(2×2)-O_hcp/Ru(0001) at θ_O = 0.25, Ru atom (in C7H5O2Ru; bonded to 7 C, and to 2 Ru of the surface) of reacted RuCpEt(CO)2 (split into C7H5O2Ru (on Ru) and C2H5 (on Ru)), coverage = 0.99/nm2
functional: r2SCAN+rVV10
remark: other products may be lower
shortest Ru–C bond: 1.95 Å
largest bonded Ru–C distance: 2.27 Å
shortest bond length Ru-Ru (to the surface): 2.68 Å
longest bond length Ru-Ru (to the surface): 2.69 Å
height above the topmost non-hydrogen atom of the adsorbate-free surface: 1.2 Å